Formula, Symmetry, System, Functional, Remark, Substitution energy [eV]
Sn2OF5, "C2/m, no. 12", "S_O, 1/4 substitution", mBEEF, doubtful: it includes the strain energy of another functional's geometry, 3.21
Cu4Sn3Bi, "Pmm2, no. 25", "Cd_Bi, 1/4 substitution", LDA, doubtful: it includes the strain energy of another functional's geometry, -0.16
Pt5S2Se3Te5, "P3m1, no. 156", "P_Te (site 4 of 5), 1/15 substitution", PET-OMat-S (machine-learned potential), doubtful: it includes the strain energy of another functional's geometry, 0.41
WTiSi3C5, "P3m1, no. 156", "N_C (next to 1 Si and 3 Ti), 1/20 substitution", LAK, doubtful: it includes the strain energy of another functional's geometry, -2.51